{"formula": "B20 PdGa", "case": "keeping the PdAl lattice", "xc": "r2SCAN meta-GGA", "room-temperature resistivity [micro-ohm cm]": 13}
{"formula": "Be1 Mg3 N2 O1", "sg": "P4/mmm, tetragonal", "xc": "GGA-PBEsol", "isotropic shear modulus μ (Hill approximation) [GPa]": 73.21, "polycrystalline Young's modulus (Hill) [GPa]": 185.6, "C11 [GPa]": 289.2, "C12 [GPa]": 28.27, "C13 [GPa]": 60.42}
{"formula": "Ag1 Au1 Cu1 In1", "sg": "I-4m2, tetragonal", "xc": "GGA-PBEsol", "remark": "without LO-TO splitting", "highest Γ-point phonon frequency [cm-1]": 163}
{"formula": "Sr2AuSb", "sg": "Fm-3m", "xc": "r2SCAN meta-GGA", "atomic volume [Å³/atom]": 31}
{"formula": "Ba1 Cd1 O6 Pt2", "sg": "Amm2, orthorhombic", "xc": "TASK", "calculated direct band gap [eV]": 1.427}
{"formula": "Al1 Nb1 O4", "sg": "I-4m2, tetragonal", "case": "ε_biax = -1% in the (001) plane", "xc": "HSE06 hybrid DFT", "calculated electronic band gap [eV]": 3.0}
{"formula": "O2 Sb2 Se1", "sg": "I4/mmm, tetragonal", "xc": "r²SCAN0", "calculated direct band gap [eV]": 2.391}
{"formula": "O6 Pb1 Sb2 Sn1", "sg": "R3, rhombohedral", "xc": "r2SCAN meta-GGA", "K0 [GPa]": 54}